{"formula": "Cu2ZnGeSe4", "sg": "I-4", "case": "at 300 K", "xc": "r²SCAN", "3rd-order/2nd-order force ratio in percent for thermal displacements with classical statistics": 22, "percentage contribution of four-phonon processes to the scattering of heat-carrying phonons": 14, "off-diagonal contribution to lattice thermal conductivity in percent": 2}
{"formula": "TiVO3", "sg": "R-3", "case": "temp. 600 K", "xc": "r2SCAN+U", "3rd-order/2nd-order force ratio in percent for thermal displacements with classical statistics": 22, "percentage contribution of four-phonon processes to the scattering of heat-carrying phonons": 7, "off-diagonal contribution to lattice thermal conductivity in percent": 8}
{"formula": "Na5GdMo4O16", "sg": "I4_1/a", "case": "temp. 300 K", "xc": "r²SCAN", "3rd-order/2nd-order force ratio in percent for thermal displacements with classical statistics": 15, "percentage contribution of four-phonon processes to the scattering of heat-carrying phonons": 9, "off-diagonal contribution to lattice thermal conductivity in percent": 32}
{"formula": "Be2SnSiAs4", "sg": "I-4", "case": "temp. 300 K", "xc": "r²SCAN", "3rd-order/2nd-order force ratio in percent for thermal displacements with classical statistics": 15, "percentage contribution of four-phonon processes to the scattering of heat-carrying phonons": 6, "off-diagonal contribution to lattice thermal conductivity in percent": 0.00}
{"formula": "SrMg2F6", "sg": "P-31m", "case": "temp. 600 K", "xc": "r²SCAN", "3rd-order/2nd-order force ratio in percent for thermal displacements with classical statistics": 27, "percentage contribution of four-phonon processes to the scattering of heat-carrying phonons": 15, "off-diagonal contribution to lattice thermal conductivity in percent": 20}
{"formula": "wurtsalt ZnZrN2", "case": "temp. 300 K", "xc": "r²SCAN", "3rd-order/2nd-order force ratio in percent for thermal displacements with classical statistics": 15, "percentage contribution of four-phonon processes to the scattering of heat-carrying phonons": 9, "off-diagonal contribution to lattice thermal conductivity in percent": 3}
{"formula": "SrLu2O4", "sg": "Fd-3m", "case": "at 600 K", "xc": "r²SCAN", "3rd-order/2nd-order force ratio in percent for thermal displacements with classical statistics": 22, "percentage contribution of four-phonon processes to the scattering of heat-carrying phonons": 7, "off-diagonal contribution to lattice thermal conductivity in percent": 9}
{"formula": "Rb3Sc3HfSe8", "sg": "R-3m", "case": "at 300 K", "xc": "r2SCAN+rVV10", "3rd-order/2nd-order force ratio in percent for thermal displacements with classical statistics": 19, "percentage contribution of four-phonon processes to the scattering of heat-carrying phonons": 6, "off-diagonal contribution to lattice thermal conductivity in percent": 9}
{"formula": "LaYGa2O6", "sg": "Pmc21", "case": "at 600 K", "xc": "r²SCAN", "3rd-order/2nd-order force ratio in percent for thermal displacements with classical statistics": 20, "percentage contribution of four-phonon processes to the scattering of heat-carrying phonons": 8, "off-diagonal contribution to lattice thermal conductivity in percent": 30}
{"formula": "Ca2NbO3N", "sg": "Cmc2_1", "case": "temp. 300 K", "xc": "r²SCAN", "3rd-order/2nd-order force ratio in percent for thermal displacements with classical statistics": 14, "percentage contribution of four-phonon processes to the scattering of heat-carrying phonons": 4, "off-diagonal contribution to lattice thermal conductivity in percent": 5}
{"formula": "Ru7B3", "sg": "P6_3mc", "case": "temp. 600 K", "xc": "r²SCAN", "3rd-order/2nd-order force ratio in percent for thermal displacements with classical statistics": 24, "percentage contribution of four-phonon processes to the scattering of heat-carrying phonons": 9, "off-diagonal contribution to lattice thermal conductivity in percent": 20}
{"formula": "Li3Gd(BO3)2", "sg": "P21/c", "case": "at 600 K", "xc": "r²SCAN", "3rd-order/2nd-order force ratio in percent for thermal displacements with classical statistics": 20, "percentage contribution of four-phonon processes to the scattering of heat-carrying phonons": 10, "off-diagonal contribution to lattice thermal conductivity in percent": 36}
{"formula": "ZnGeAs2", "sg": "P-4m2", "case": "at 600 K", "xc": "r²SCAN", "3rd-order/2nd-order force ratio in percent for thermal displacements with classical statistics": 23, "percentage contribution of four-phonon processes to the scattering of heat-carrying phonons": 17, "off-diagonal contribution to lattice thermal conductivity in percent": 1}
{"formula": "Ba2LaInS5", "sg": "Cmc2_1", "case": "temp. 300 K", "xc": "r2SCAN+rVV10", "3rd-order/2nd-order force ratio in percent for thermal displacements with classical statistics": 21, "percentage contribution of four-phonon processes to the scattering of heat-carrying phonons": 10, "off-diagonal contribution to lattice thermal conductivity in percent": 12}
{"formula": "CuMg14AlO16", "sg": "P4/mmm", "case": "temp. 600 K", "xc": "r²SCAN", "3rd-order/2nd-order force ratio in percent for thermal displacements with classical statistics": 18, "percentage contribution of four-phonon processes to the scattering of heat-carrying phonons": 22}
{"formula": "Sc2GeBr2", "sg": "R-3m", "case": "temp. 600 K", "xc": "r2SCAN+rVV10", "3rd-order/2nd-order force ratio in percent for thermal displacements with classical statistics": 27, "percentage contribution of four-phonon processes to the scattering of heat-carrying phonons": 11, "off-diagonal contribution to lattice thermal conductivity in percent": 6}
{"formula": "Cs3Ca2MgCl9", "sg": "P-3m1", "case": "at 300 K", "xc": "r2SCAN+rVV10", "3rd-order/2nd-order force ratio in percent for thermal displacements with classical statistics": 24, "percentage contribution of four-phonon processes to the scattering of heat-carrying phonons": 19, "off-diagonal contribution to lattice thermal conductivity in percent": 33}
{"formula": "YAuSe2", "sg": "Pmn2_1", "case": "temp. 300 K", "xc": "r2SCAN+rVV10", "3rd-order/2nd-order force ratio in percent for thermal displacements with classical statistics": 24, "percentage contribution of four-phonon processes to the scattering of heat-carrying phonons": 18, "off-diagonal contribution to lattice thermal conductivity in percent": 18}
{"formula": "YSiTe3", "sg": "P-31m", "case": "at 300 K", "xc": "r2SCAN+rVV10", "3rd-order/2nd-order force ratio in percent for thermal displacements with classical statistics": 19, "percentage contribution of four-phonon processes to the scattering of heat-carrying phonons": 8, "off-diagonal contribution to lattice thermal conductivity in percent": 2}
{"formula": "cobaltite (cobalt arsenide sulfide)", "case": "temp. 300 K", "xc": "r²SCAN", "3rd-order/2nd-order force ratio in percent for thermal displacements with classical statistics": 11, "percentage contribution of four-phonon processes to the scattering of heat-carrying phonons": 3, "off-diagonal contribution to lattice thermal conductivity in percent": 0.00}
{"formula": "GeRuTe", "sg": "P2_1/c", "case": "temp. 300 K", "xc": "r²SCAN", "3rd-order/2nd-order force ratio in percent for thermal displacements with classical statistics": 13, "percentage contribution of four-phonon processes to the scattering of heat-carrying phonons": 3, "off-diagonal contribution to lattice thermal conductivity in percent": 1}
{"formula": "Cu2Ge2AsP3", "sg": "C2", "case": "temp. 600 K", "xc": "r²SCAN", "3rd-order/2nd-order force ratio in percent for thermal displacements with classical statistics": 29, "percentage contribution of four-phonon processes to the scattering of heat-carrying phonons": 17, "off-diagonal contribution to lattice thermal conductivity in percent": 2}
{"formula": "ScNbNi2Sn2", "sg": "R3m", "case": "temp. 300 K", "xc": "r²SCAN", "3rd-order/2nd-order force ratio in percent for thermal displacements with classical statistics": 13, "percentage contribution of four-phonon processes to the scattering of heat-carrying phonons": 3, "off-diagonal contribution to lattice thermal conductivity in percent": 1}
{"formula": "LiGdCl4", "sg": "I4_1/a", "case": "temp. 300 K", "xc": "r²SCAN", "3rd-order/2nd-order force ratio in percent for thermal displacements with classical statistics": 20, "percentage contribution of four-phonon processes to the scattering of heat-carrying phonons": 9, "off-diagonal contribution to lattice thermal conductivity in percent": 16}